Crystal, Space group, Case, Method, Remark, Result, experiment
Σ49 (9-14)[11-2] symmetric tilt grain boundary in fcc Rh, -, -, GGA-PBEsol, the same calculation in r2SCAN missed its lab check, specific grain boundary energy 1.806 J/m², -
clean Si(100)-p(2×2) with buckled dimers, -, "band of the umbrella of CH3 bonded to Si (3 modes per cell) at the reacting site after the step SiMe3(NMe2) → SiMe3* + NMe2*, 1.2 nm² surface cell", GGA-PBEsol, not checked against measurements; the product may have lower forms, surface-normal component of the infrared intensity per cell 7.1 km/mol, -
Al2O3, R-3c, structure type: corundum, r²SCAN, -, a-axis lattice constant 4.755 Å; cell length c 12.986 Å, "a = 4.76, c = 12.95 Å (α)"
gas-phase DEA pathway from BO(OH) to the fragment anion OH⁻ and its neutral counterpart BO, -, -, r2SCAN-D4//ωB97X-D3(BJ), not checked against measurements, thermodynamic threshold (T = 0 K) 4.30 eV, -
low quartz (SiO2), -, "C_O–Li_i complex, charge state -1, C1 symmetry", PBEsol at r2SCAN's lattice, -, average distance between the defect C atom and 3 neighboring Si atoms 1.766 Å, -
Rh2Si, Pnma, V_Si, r2SCAN + defect scattering theory, not checked against measurements, "orientationally averaged specific residual resistivity (dilute limit) 28.2 μΩ cm per at.%; dρ_0,a/dc (c → 0) 31.0 μΩ cm per at.%; dilute-limit defect resistivity per at.% for current along b 29.2 μΩ cm per at.%; residual resistivity increase per at.% of defects along [001], dilute limit 24.5 μΩ cm per at.%", -
pristine Cu(111), -, "inhibitor layer of iodoethane (bound by EtI → C2H5* + I*), surface cell area 1.48 nm²", r2SCAN+rVV10, this method missed its lab check on layers' densities and losses, mean reaction energy of the molecules added between 0 and 0.7 per nm² -1.86 eV; mean reaction energy of the molecules added between 0.7 and 1.3 per nm² -1.90 eV; mean reaction energy of the molecules added between 1.3 and 2 per nm² -1.93 eV; mean reaction energy of the molecules added between 2 and 2.7 per nm² -1.98 eV; mean reaction energy of the molecules added between 2.7 and 3.4 per nm² -0.49 eV, -
an isolated pair of neutral Na and Ni atoms, -, "lowest electronic state found, spin-unrestricted", scalar-relativistic r2SCAN, -, number of unpaired electrons (nα − nβ) at r = 1.6 Å 1; number of unpaired electrons (nα − nβ) at r = 1.8 Å 1; number of unpaired electrons (nα − nβ) at r = 2 Å 1; number of unpaired electrons (nα − nβ) at r = 2.2 Å 1, -